First-principles data

Calculations on an N atom (in C8H24N4Ta; bonded to 2 C and Ta; accepting an H bond from O; one of 4 alike) of the adsorbed product of the step O-H* + Ta(NMe2)5 → O-Ta(NMe2)4* + HNMe2 on hydroxylated (0001) slab of hexagonal La2O3 (OH coverage: 10.0 nm⁻²) (adsorbed at a surface density of 0.83 × 10¹⁴ per cm²) with r²SCAN ΔSCF on r²SCAN+rVV10 geometries (remark: not checked against measurements; one of several forms of this termination; the surface is metastable, as it has a lower form; the product may have lower forms) yield an initial-state effect on the N 1s CLBE shift, referenced to N bonded to 2 C and Ta in Ta(NMe2)5 vapor, mean over 5 such atoms of -0.81 eV.